DFT results

| compound | case | theory | remark | result |
|---|---|---|---|---|
| CNMe adsorbed on α-cristobalite SiO2(101) with 4.9 single silanols per nm² | molecularly adsorbed at 0.61 per nm² | rev-vdW-DF2//r2SCAN+rVV10 | the same calculation in r2SCAN+rVV10 missed its lab check | adsorption energy (negative if bound) -0.63 eV |
| F(ads) on Mo(321) predosed with B to 23.4 atoms per nm² | simulation cell of 1.11 nm² in the surface plane | rev-vdW-DF2 | this method missed its lab check on clean surfaces; the surface itself rearranges; the layer rearranges into a lower form than its reference | adsorption energy (negative if bound) -4.98 eV; change in adsorption energy from the clean surface (positive if weaker) 0.83 eV |